Simulation summary

We ran r²SCAN on the head-to-tail 90° domain wall on (101) in polar orthorhombic (Pca21) ZrO2 (a twin that exchanges a and c, by the operation (c,-b,a)) (remark: not checked against measurements) and found that its domain wall energy is 558.2 mJ/m², its Eb for whole-wall migration by one step, oxygen staying within its cation tetrahedron is 37.9 mJ/m² and its polarisation jump ΔP across the wall, oxygen not leaving its cation tetrahedron is 71.6 μC/cm2.
We ran r²SCAN on the 180° domain wall on (100) in polar orthorhombic (Pca21) HfO2 (tetragonal pattern unchanged across the wall, polar layers lined up, nonpolar axes a and b strained by -1.5% and 0%, respectively) (remark: not checked against measurements) and found that its domain wall energy is 248.8 mJ/m², its Eb for whole-wall migration by one step, oxygen staying within its cation tetrahedron is 102.7 mJ/m² and its polarisation jump ΔP across the wall, oxygen not leaving its cation tetrahedron is 109.4 μC/cm2.
We ran LDA on r²SCAN+rVV10 geometries on the 180° domain wall on (110) in polar orthorhombic (Pca21) Hf0.5Zr0.5O2 (with the tetragonal pattern reversed and the polar layers in register, cations ordered in planes that alternate along a) (remark: not checked against measurements) and found that its domain wall energy is 142 mJ/m² and its domain-wall migration barrier for a one-step move of the whole wall, oxygen crossing the cation plane is 68.6 mJ/m².